DFT-PBEsol gives a (001) slab of TiVGe [Pnma] (8.0 Å film) a work function of 4.35 eV.
HISS gives a (001) film of Sr₂Sn (about 10 Å thick, with Eu for the outermost Sr) an electron affinity (EA) of 2.23 eV.